At the PBEsol ΔSCF on HSE06 geometries level, a Si atom (bonded to 1 O at 1.68 Å and 2 Si at 2.40 Å; 2.5 Å from the defect's centre; 1.3 Å into the Si from the interface) at a regular Si-Si bond with added H (charge -1; 1.2 Å into the Si from the interface) in a stack of model of the nitrided Si(001)–SiO₂ interface (remark: atoms' shifts narrowly missed their lab check; one small model of the interface; atoms move off their sites; the frozen core made Si's shifts 12% too large in test molecules) shows a Si 2p core-level shift relative to the same atom in the defect-free structure of -0.94 eV, a contribution of initial-state effects to the silicon 2p XPS shift compared with the same atom without the defect of -0.84 eV and a final-state component of the Si 2p CLS vs. the same atom in the defect-free cell of -0.10 eV.